When TaF5(ads) on clean W(110) (coverage 0.88 per nm², intact) is calculated with vdW-DF2 (remark: at best metastable, as a reacted form is lower in r2SCAN+rVV10), the d_min(F_ads-W_surf) is 2.30 Å.